With HSE06, we obtain for HfN2Sc in P4/mmm (remark: doubtful: it includes the strain energy of another functional's geometry) a formation energy from the elements of -2.0 eV per atom.

Calculations on a sheet of Sn2WMo2S10 in Cm (1 layer) with LDA (remark: doubtful: it includes the strain energy of another functional's geometry) yield a formation energy from the elements of -0.6 eV per atom.

Calculations on L21 GaNi2Sc with LDA (remark: doubtful: it includes the strain energy of another functional's geometry) yield a formation energy from the elements of -0.6 eV per atom.

Calculations on Ba5Mg in C2/m with PBEsol yield a formation energy from the elements of 0.0 eV per atom.

With r²SCAN, we obtain for FePPd in P4/nmm a formation energy from the elements of -0.4 eV per atom.

With rSCAN, we obtain for Au3In in Fm-3m (remark: doubtful: it includes the strain energy of another functional's geometry) a formation energy from the elements of -0.1 eV per atom.

Calculations on vacancy-ordered double perovskite rubidium hexabromotitanate(IV) with PET-OMat-S+D3(BJ) (machine-learned potential) yield a formation energy from the elements of -1.8 eV per atom. Experimentally, Rb2TiBr6 (Fm-3m) has a formation enthalpy of -1517 kJ/mol.

With r²SCAN, we obtain for Cs2I6Th in Fm-3m a formation energy from the elements of -1.8 eV per atom.

With r²SCAN+rVV10, we obtain for Zr4SnSe10 in C2/m (remark: doubtful: it includes the strain energy of another functional's geometry) a formation energy from the elements of -1.3 eV per atom.

With BLYP, we obtain for Ni3Pt4W2 in C2/m (remark: doubtful: it includes the strain energy of another functional's geometry) a formation energy from the elements of -0.2 eV per atom.

Calculations on RhSbY in F-43m with HSE06 (remark: doubtful: it includes the strain energy of another functional's geometry) yield a formation energy from the elements of -1.2 eV per atom.

Calculations on copper niobate in P-1 with PBEsol (remark: not the ground state) yield a formation energy from the elements of -2.2 eV per atom.